Computed values

Calculations on barium azide (Fddd, No. 70) with optPBE-vdW yield a CBM effective mass of 0.84 m₀.
With HSE, we obtain for Mg2CdZn3S6 (P3m1) a CBM effective mass of 0.25 m₀.
Calculations on Na2HgSnCl6 (R3, No. 146) with vdW-DF2 yield a CBM effective mass of 1.25 m₀.
With rMS-RPBEl, we obtain for LuScAu2O6 (P2/m, No. 10) a CBM effective mass of 3.28 m₀.
With r²SCAN, we obtain for HgMg3S3Se (R3m) a CBM effective mass of 0.21 m₀.
With r²SCAN, we obtain for InGaSeS (Pm, No. 6) a CBM effective mass of 0.40 m₀.
Calculations on MgCdHgZnSe4 (Pm, No. 6) with HLE16 yield a CBM effective mass of 0.19 m₀.
Calculations on CdHgZn2Se4 (P3m1, No. 156) with r²SCAN yield a CBM effective mass of 0.07 m₀.